Simulation summary

We ran WC on AuBiIn (space group F-43m) and found that its calculated band gap is 0.00 eV.